Simulation summary

| formula | symmetry | functional | calculated least direct gap [eV] |
|---|---|---|---|
| tetragonal CsSr₂Nb₃O₁₀ | P4/mmm | r²SCAN | 2.37 |